1. Sr3Al2As4 (C2/c), V_As, 8f site, fractional coordinates 0.16, 0.08, 0.57: r²SCAN+rVV10 with HSE06 band edges (remark: further charges may be stable) number of unpaired spins in charge state +2 1, number of unpaired spins in charge state +1 0.00, number of unpaired spins in charge state 0 1, number of unpaired spins in charge state -1 0.00
2. sinoite (Si2ON2), Ga_Si: HSE06 (remark: further charges may be stable) zero-phonon energy for electron capture at a centre of charge 0 5.81 eV, relaxation energy for electron capture in charge state 0 1.08 eV, average phonon energy ⟨ħω⟩ for electron trapping at a defect of charge 0 92 meV, S (Huang–Rhys, lower bound) for e⁻ capture at q = 0 11.8, classical barrier for nonradiative electron capture in the 0 charge state 5.17 eV, emission peak energy for radiative electron capture in charge state 0 4.73 eV
3. Cs2PdI2Br4 (101) surface (I4/mmm), terminated by Cs over 2 Br, from the bulk band edges: HSE06 ionisation energy 5.77 eV
4. Ag2Al2TeSe3 (C2), Fe_Al, at the chemical potential limit most favorable to the defect: r²SCAN+rVV10 with HSE06 band edges defect formation energy at the valence band maximum (q = +1) 0.48 eV, defect formation energy at the valence band maximum (q = 0) 0.32 eV, defect formation energy at the valence band maximum (q = -1) 1.64 eV, defect formation energy at the valence band maximum (q = -2) 4.50 eV